First-principles data

rev-vdW-DF2 predicts that solid Ir(cod)(C5H5) (molecular crystal, space group P21/c, 4 formula units per primitive cell, hypothetical packing copied from the Co analogue) has a wavenumber of the lowest-lying optical phonon at the Brillouin zone center of 34 1/cm.

rev-vdW-DF2 predicts that solid Hf(C6H10NO2)2(OtBu)2 (C6H10NO2 has SMILES CC([O-])=CC(=O)N(C)C) (molecular crystal, space group C2/c, 2 formula units per primitive cell, hypothetical packing copied from the Ti analogue) has a wavenumber of the lowest-lying optical phonon at the Brillouin zone center of 20 1/cm.